Simulation summary

Calculations on a B interstitial (B_i) in Ge with r2SCAN meta-GGA yield a nearest-neighbour B–Ge distance, charge state 0 of 2.06 Å and a nearest-neighbour B–Ge distance, charge state -1 of 2.00 Å.